Calculated properties

PBEsol on HSE06 geometries gives Mn on Si's site in Si2N2O [Cmc21] (charge 0, spin 3/2, about C1 symmetry) a net spin on all the Mn atoms of 2.56 electrons, a net spin on all the N atoms of 0.22 electrons, a net spin on all the O atoms of 0.12 electrons and a net spin on all the Si atoms of 0.10 electrons.